Simulation summary

B1 CrN; WC (remark: not the ground state); magnetic moment per atom: 0.96 Bohr magnetons per atom